BLYP run on HfSeH2 (R3m) finished: cell volume per atom = 12.7 Å³ per atom
LDA run on BaNiZnAs2 (I-4m2) finished: average DOS within approximately ±0.2 eV of the Fermi level = 0.597 states/eV per atom